crystal & symmetry & case & method & remark & result \\
\hline
Al on Ga's site with added H near the interface of amorphous SiO2 on β-Ga2O3(-201) & - & 2.5 Å into the β-Ga2O3 from interface 1 & HSE06 & one site in one model; its depth differs with its charge & net spin moment (charge state +3) 0.00 μB \\
Sr adatom on a free-standing 1T-ZrS2 monolayer containing a single top-layer S vacancy & - & at its deepest site & r²SCAN+rVV10 & - & height above the sheet's mid-plane 3.23 Å; Bader charge of Sr 1.57 e; Hirshfeld moment of Sr 0.03 μB; net spin moment 2 μB; shortest Sr-S distance 2.73 Å; shortest Sr-Zr distance 3.78 Å \\
alpha-alumina & R-3c & Al(i), net spin 1 μB at charge +2 and 0 μB at charge +1 & HSE06 & one charge is never the lowest (negative U); such barriers missed their lab check, and real ones can be far lower & Marcus capture barrier (electron capture at charge +2) 0.00 eV \\
the gas-phase protolysis ScCl2F + HF → ScClF2 + HCl & - & - & ωB97X-D3(BJ) & - & Sc-F distance (new bond in the first product) 1.83 Å; Sc-F Mayer bond order (new bond in the first product) 0.92; Hirshfeld charge on the Sc in the first product 0.90 e; H-Cl distance (new bond in the second product) 1.28 Å; H-Cl Mayer bond order (new bond in the second product) 0.99 \\
tetragonal P42/nmc Hf0.5Zr0.5O2 with La substituting 6.25% of the cation sites and H substituting 3.12% of the anion sites & - & stress-free, one quasi-random Hf15Zr15La2O62H2 cell & LDA & not checked against measurements & mean optical permittivity 5.41 \\
amorphous In-Zn oxide (In:Zn = 2:1) & - & In atom (bonded to 5 O; 3.92 Å from the defect) at an O vacancy holding two H (charge +2; as one H on metal and a hydroxyl; the missing O was bonded to 4 In; nearest metals In at 1.9 Å, In at 2.4 Å, In at 2.5 Å, In at 2.9 Å and Zn at 3.5 Å) & r2SCAN & such values missed their lab check, which had only other elements; a learned potential made the glass & quadrupole coupling C_Q of ¹¹⁵In 348 MHz; field-gradient asymmetry η 0.30 \\
gaseous SnBr4 & - & name: tin tetrabromide & binary-encounter-Bethe (BEB) theory on G0W0 levels//ωB97X-D3(BJ) & not checked against measurements & electron-impact ionization rate coefficient (Maxwellian electrons, kT = 2 eV) 5.4e-16 m³/s; electron-impact ionization rate coefficient (Maxwellian electrons, kT = 3 eV) 4.9e-15 m³/s; electron-impact ionization rate coefficient (Maxwellian electrons, kT = 5 eV) 3.3e-14 m³/s; electron-impact ionization rate coefficient (Maxwellian electrons, kT = 10 eV) 1.6e-13 m³/s \\
P substituting for Al at the coincidence interface of IrAl(110) with Ta-terminated WC-type TaN(0001) & - & one solute atom per 1.14 nm², matched at 9:16 surface cells, rotated by 5.9°, TaN strained by -0.4% and -4.2% & r2SCAN & this method missed its lab check; an idealized interface, with no sites tried inside the TaN; the host has moments that may be an artifact; the conductor would break within itself first & Rice-Wang change in the work of separation per solute atom (negative if embrittling) (solute on the TaN fracture surface) -0.38 eV; change in the work of separation per area (solute on the TaN fracture surface) -0.05 J/m² \\
bare Ru(0001) surface & - & surface Ru atom (bonded to 9 Ru, and to W of the adsorbate; level with the adsorbate-free surface's top heavy atom) beside the adsorbed product of the step W(CO)6 → W(CO)5* + CO*, coverage 0.99 per nm² & r²SCAN ΔSCF on r²SCAN+rVV10 geometries & its lab check passed, but had no case like this; the product may have lower forms & core-level Ru 3d5/2 binding energy (from the Fermi level, calibrated to one measured line) 279.66 eV; core-level Ru 3d5/2 binding-energy shift (relative to the substrate's own line) -0.33 eV; initial-state part of the Ru 3d5/2 shift (relative to the substrate's own line) -0.26 eV; final-state (screening) part of the Ru 3d5/2 shift (relative to the substrate's own line) -0.07 eV \\
amorphous gallium zinc oxide with an atomic Ga:Zn ratio of 1:2 & - & O atom (bonded to 3 Zn; 3.95 Å from the defect) at an O vacancy (charge +2; the missing O was bonded to 1 Ga and 2 Zn; nearest metals Zn at 2.4 Å, Ga at 2.4 Å, Zn at 3.0 Å, Zn at 3.2 Å and Zn at 3.5 Å) & r2SCAN & such values missed their lab check; a learned potential made the glass & quadrupole coupling C_Q of ¹⁷O 4.41 MHz; field-gradient asymmetry η 0.08 \\
O vacancy with added Cl near the amorphous HfO2/amorphous InGaZnO4 interface & - & 5.7 Å into the amorphous HfO2 from interface 1 & TASK & one site in one model; a metastable level in HSE06; the passivant doesn't stay bonded at the defect; the defect moves or rebonds away from this site; includes a wider rearrangement of the stack; its depth differs with its charge; the same calculation in HSE06 missed its lab check & transition level above valence band of amorphous InGaZnO4 (+3/+2) 0.86 eV \\
diamond-cubic Ge & Fd-3m & S on Ge's site next to Si on Ge's site, at the measured lattice, charge +1, spin 1/2, about Cs symmetry, nucleus: Ge with 4 Ge at 2.44 to 2.45 Å, 3.92 Å from the atom with the most spin & r²SCAN on HSE06 geometries & the isotropic part lacks core polarization & isotropic ⁷³Ge hyperfine coupling a -19.1 MHz; axial ⁷³Ge hyperfine coupling b (A∥ = a + 2b) -1.65 MHz \\
an extra S atom in amorphous Ta2N & - & in one cell, at the most stable site, with nearby atoms Ta 2.51, Ta 2.52, Ta 2.52, Ta 2.56, Ta 2.61 Å away, without zero-point energy & RPBE on rescaled r²SCAN geometries & not checked against measurements; a most stable site has a host atom moved to another place, and a lower one may have been missed; a learned potential made the glass & solution energy at the most stable site (per atom, from triplet S2 gas) -2.83 eV \\
Ta self-diffusion along the Σ7 (321)[-111] symmetric tilt grain boundary in bcc Ta & - & - & RPBE & the same calculation in r2SCAN missed its lab check & activation energy including any defect formation (along [1-45]) 2.48 eV \\
clean TiC(100) surface & - & ordered monolayer of the thiol C18H38S (R-SH → RS* + ½ H2, R = octadecyl), 5.36 molecules per nm², 1 per cell & BEEF-vdW on rev-vdW-DF2 geometries & this kind of calculation missed its lab check; such changes were mostly too negative & change in work function on coating -2.01 eV \\
B3 aluminum phosphide & - & Se(P) & DD-RSH-CAM + a hydrogenic model with r²SCAN's band mass & this method missed its lab check & transition level above valence band (+1/0) 2.44 eV; transition level below conduction band (+1/0) 0.05 eV \\